Computed values

PBEsol gives K2ZrMoO6 (P4/mmm) (at 6 GPa) a density of states within about 0.2 eV of the Fermi level of 0.115 states/eV per atom.
PBE0 gives Sc2AlN3 (P-3m1) (P-3m1 order with 17% unlike pairs) a computed band gap of 1.9 eV.
PET-MAD-S 1.6 (machine-learned potential) gives ordered Sc0.25In0.75N (Pm-3m) (+2.4% uniaxial strain along [111], other dimensions held) (remark: without LO-TO splitting) a top optical phonon of 485 cm-1.
GFN1-xTB (tight binding) predicts that LiCuZr4S8 (F-43m) has a lowest optical phonon at the zone centre (negative if imaginary) of 66.23 cm⁻¹.